First-principles data

| formula | case | functional | remark | Bader atomic charge q(O) in the electronic ground state [e] | net Bader charge of the core-ionized oxygen atom, core-hole charge included [e] |
|---|---|---|---|---|---|
| low-cristobalite SiO<sub>2</sub> (101) facet terminated by single silanols at 4.9/nm² | surface O atom (bonded to Si, and to Hf of the adsorbate; 0.4 Å below the adsorbate-free surface's top heavy atom) beside the adsorbed product of the step O-Hf(NEtMe)3* + glycol → O-Hf(NEtMe)2(OCH2CH2OH)* + HNEtMe (earlier: Hf(NEtMe)4 binds at O-H and loses NEtMe as HNEtMe), adsorbed at a surface density of 0.61 × 10¹⁴ per cm² | r2SCAN on r2SCAN+rVV10 geometries | the product may have lower forms | -1.49 | -0.84 |